Computed values

InAlP2 (P-4m2), Cr on Al's site by r2SCAN with HSE06 band edges (remark: this method missed its lab check on levels) → zero phonon line (hole capture at charge -1) 1.17 eV, relaxation energy (hole capture at charge -1) 0.19 eV, mean phonon energy (hole capture at charge -1) 34 meV, lower bound on the Huang Rhys factor (hole capture at charge -1) 5.7, classical barrier to nonradiative capture (hole capture at charge -1) 1.27 eV, emission width at 300 K (hole capture at charge -1) 0.25 eV
MgO, boron-scandium pair (BMg–ScMg), charge -1, spin 1/2, about Cs symmetry, nucleus: B with 1 O at 1.37 Å, 2 Mg at 2.33 Å and 1 Sc at 2.38 Å, part of the defect and with the most spin by DD-PBE0 on HSE06 geometries → isotropic ¹¹B hyperfine coupling a 253 MHz, axial ¹¹B hyperfine coupling b (A∥ = a + 2b) 38.1 MHz, quadrupole coupling eQVzz/h of ¹¹B 4.26 MHz, net spin on the atom (in its Voronoi cell) 0.594 electrons
wurtzite AlN (P63mc), O on N's site next to interstitial H, net spin 0 μB at charge +2 and 1 μB at charge +1, in a metastable form at charge +2 by DFT (r2SCAN) (remark: one charge is never the lowest (negative U); the pair isn't bound at some charges) → mass-weighted displacement ΔQ between the charge states (+2/+1) 1.99 amu^½ Å, largest displacement of an atom between the charge states (+2/+1) 1.06 Å
threefold-coordinated Si atom bonded to one Ge, one O and one Si near the interface of SiO2 with Si0.5Ge0.5(001) pseudomorphically strained to Si, 0.7 Å into the Si0.5Ge0.5 from interface 2, total charge 0, reaction: Si-H + H′2 → Si-H′ + HH′ by HSE06 + transition-state theory with a kT/h prefactor (remark: one path at one site in one model; the products have a lower arrangement; this method missed its lab check) → log10 of the zero-point-corrected reverse rate per second (at 125 °C) -5.0, log10 of the zero-point-corrected reverse rate per second (at 400 °C) 2.5
hydroxylated monoclinic HfO2(-111), with 2.3 terminal OH and 2.3 bridging OH per nm², reaction O-H* + SiH(NMe2)3 → O-SiH(NMe2)2* + HNMe2 (first ligand exchange), lateral cell size 1.31 nm² by r2SCAN+rVV10 (remark: not checked against measurements; other bonds change too; the by-product is still bonded) → reaction energy (from the separated reactants to the adsorbed products, before desorption) -1.07 eV
TaB2 (P6/mmm), Ag migration by the vacancy mechanism, on Ta's site, paired with a vacancy of Ta by DFT (r2SCAN) (remark: not checked against measurements; the ideal crystal is unstable in this method) → solute-vacancy binding energy (positive if they attract) 0.18 eV
Ga vacancy near the Al2O3/As-terminated In0.5Ga0.5As(001) interface, In0.5Ga0.5As side of interface 1 (upper As-terminated (001) face, against Al2O3), 5.4 Å deep, coordinated by 4 As by hybrid DFT (HSE06) (remark: one site in one model; a metastable level; the defect moves or rebonds away from this site; not converged with the cell's size; this method missed its lab check; includes rebonding) → vertical level above valence band of In0.5Ga0.5As (charge -1 to 0) -0.01 eV, relaxation energy after the vertical transition (charge -1 to 0) 0.38 eV, mass-weighted displacement ΔQ between the charge states (0/-1) 16.1 amu^½ Å
protonolysis reaction WClF5(g) + HCl(g) → WCl2F4(g) + HF(g) by transition-state theory with Eckart tunneling on ωB97M-V//ωB97X-D3(BJ) (remark: this method missed its lab check on rates) → log10 of the reaction probability per collision (100 °C, high-pressure limit) -18.7, log10 of the reaction probability per collision (200 °C, high-pressure limit) -15.6, log10 of the reaction probability per collision (300 °C, high-pressure limit) -13.5, log10 of the reaction probability per collision (400 °C, high-pressure limit) -12.1
perovskite PbTiO3, (111) film at +2% biaxial strain, space group Cm by r2SCAN+rVV10 (remark: not checked against measurements) → strain energy relative to the stress-free cell 101.5 meV per formula unit, mean in-plane stress (positive if tensile) 6.5 GPa
amorphous In-Zn oxide (In:Zn = 1:1), O atom (bonded to 2 In and 2 Zn; 3.07 Å from the defect) at interstitial H (charge -1; as a hydroxyl; nearest metals Zn at 2.5 Å, Zn at 2.7 Å, In at 2.8 Å, In at 2.8 Å and In at 3.0 Å) by DFT (r2SCAN) (remark: not checked against measurements; a learned potential made the glass; it may ionize in a larger cell; metals trap two of the electrons, and in HSE06 such forms are almost never as stable as charge +1; without the cell's charged background, about 0.2 eV higher per unit of positive charge; with the core hole its sign may differ) → initial-state O 1s binding-energy shift (relative to its element's mean in the defect-free film) -0.21 eV, initial-state O 1s binding-energy shift (relative to the same atom without the defect) -0.13 eV
Ru substituting for Al at the Σ5 (210)[001] symmetric tilt grain boundary in CsCl-type RuAl, 2.51 solute atoms per nm² by DFT (LDA) (remark: the functionals differ on the solute's moment) → magnetic moment of the Ru solute 0.00 μB
protonolysis reaction Ta(OH)3I2(g) + H2O(g) → Ta(OH)4I(g) + HI(g) by transition-state theory with Eckart tunneling on ωB97M-V//ωB97X-D3(BJ) (remark: this method missed its lab check on rates; overstated, as the saddle lies below the reactants) → log10 of the rate constant in cm³ molecule⁻¹ s⁻¹ (100 °C, high-pressure limit) -11.6, log10 of the rate constant in cm³ molecule⁻¹ s⁻¹ (200 °C, high-pressure limit) -12.2, log10 of the rate constant in cm³ molecule⁻¹ s⁻¹ (300 °C, high-pressure limit) -12.5, log10 of the rate constant in cm³ molecule⁻¹ s⁻¹ (400 °C, high-pressure limit) -12.7
antipolar o-HfO2 (Pbca) with 6.25% La cation substitution compensated by 1.56% vacancies on the O sublattice, epitaxially strained to the (001) plane of the polar phase at +2% biaxial strain, in its own lowest-energy orientation, single Hf30La2O63 SQS by r2SCAN+rVV10 → mean Bader charge of La 2.14 e, mean Bader charge of Hf 2.73 e, mean Bader charge of O -1.37 e
Ni_5 cluster on monolayer MoTe2, putative global minimum, unreacted with the surface by rev-vdW-DF2 (remark: the same calculation in r2SCAN+rVV10 missed its lab check; an atom lies within the surface; includes the cost of raising sunken adatoms to the surface; rests on an intact structure that is metastable against reacting with the surface) → binding energy per atom against isolated adatoms (positive if bound) -0.65 eV, energy to detach one atom as an isolated adatom -2.57 eV
Cu at the coincidence interface of Ir(111) with Al-terminated α-Al2O3(0001), one solute atom per 0.77 nm², matched at 3:1 surface cells, rotated by 30°, Al2O3 strained by -1.1% and -1.1% by RPBE (remark: not checked against measurements; an idealized interface, with no sites tried inside the Al2O3; the cell's two interfaces act on each other across the thin layer) → segregation energy from a substitutional site in bulk Ir (negative if bound) (most stable site) -0.37 eV
the aqueous equilibrium [TaO(OH)4(H2O)]⁻ + C2H4O3 ⇌ [Ta(C2H2O3)(OH)4]⁻ + 2 H2O, ligand, in any protonation state: glycolate by LC-ωPBE-D3(BJ)/SMD//B3LYP-D4 with no outer waters (remark: not checked against measurements, and ωB97M-V/SMD's mean absolute error on binding constants is 9.3 log units) → log10 of the equilibrium constant at 25 °C 12.5